## 3C-SiC (F-43m) with B on 0.926% of the Si sites (4.5×10²⁰ cm⁻³), periodic array of neutral dopants, at the undoped r2SCAN lattice, no spin-orbit coupling
r²SCAN results
remark: not checked against measurements
Fermi level below the valence band edge (undoped host with as many holes in jellium): 0.066 eV

## aqueous conversion of [CaCl(OH)(H2O)5] (distorted pentagonal bipyramidal, singlet) to [CaCl(OH)(H2O)4] (octahedral, singlet), equation balanced using liquid H2O
ωB97M-V/SMD//B3LYP-D4 with no outer waters results
remark: not checked against measurements
standard Gibbs energy change at 25 °C: -12.1 kJ/mol

## unimolecular decomposition of GeCl2Br(g) to GeCl2(g) and Br(g)
ωB97M-V//ωB97X-D3(BJ) results
remark: not checked against measurements
bond dissociation energy at 0 K: 1.26 eV

## an O vacancy near the interface of amorphous Al2O3 on amorphous SiO2, 2.1 Å into the amorphous Al2O3 from interface 2, at a site bonded to 3 Al
HISS results
remark: one site in one model; shallow levels aren't counted; includes a wider rearrangement of the stack; a lower structure may be missing
stable charge with the Fermi level at the VBM of amorphous Al2O3: 2 e
stable charge with the Fermi level at the CBM of amorphous Al2O3: -2 e